DFT results

1. orthorhombic ordered Sn$_{0.75}$Ge$_{0.25}$O$_{2}$ in Immm, point defect V$_{\mathrm{O}}^{0}$ (site 1 of 3), 24-site supercell, all Δμ = 0 relative to the elemental phases: PBE+D3 (remark: doubtful: it includes the strain energy of another functional's geometry) formation energy 3.58 eV
2. rhombohedral LiH in R-3m, point defect Li$_{\mathrm{i}}^{0}$, -2.4% biaxial (111) strain, 54-atom supercell, H-rich conditions: DFT-LDA (remark: doubtful: it includes the strain energy of another functional's geometry) formation energy 3.73 eV
3. rhombohedral Ba$_{2}$OS in R-3m, point defect V$_{\mathrm{O}}^{0}$, 28-site supercell, all Δμ = 0 relative to the elemental phases: optB88-vdW (remark: doubtful: it includes the strain energy of another functional's geometry) formation energy 6.78 eV
4. TiNbRu4Al2 in R-3m, neutral C interstitial, 32-atom cell, from the pure elements: PET-OMat-S (machine-learned potential) formation energy 1.41 eV
5. cubic Al$_{4}$N$_{3}$P in P-43m, point defect Ar$_{\mathrm{i}}^{0}$, 64-site supercell, all Δμ = 0 relative to the elemental phases: r²SCAN+D4 (remark: doubtful: the cells may differ in a second way, such as a distortion that only some of them made, so their differences needn't come from the stated change) formation energy 0.10 eV
6. GeSi5N8 in Pm, neutral Si vacancy (site 3 of 5), 28-atom cell, from the pure elements: MACE-MPA-0 (machine-learned potential) formation energy 10.21 eV
7. monoclinic RuFeS$_{4}$ in P2/m, point defect Fe$_{\mathrm{Ru}}^{0}$, biaxial ε$_{∥}$ = +1.5%, (010) plane in the ordered lattice's basis, cell size 24 atoms, μ$_{i}$ at pure-element values: RPBE (remark: doubtful: it includes the strain energy of another functional's geometry) formation energy -0.09 eV
8. Ir3Al in Pm-3m, neutral Ir-on-Al antisite, 32-atom cell, Ir-rich: r2SCAN meta-GGA formation energy -0.69 eV